Computed values

- scandium gallium aluminum nitride Sc₃Ga₂AlN₆ (Cm, #8): PBE harmonic average of the effective mass of holes over crystal directions 0.946 m_0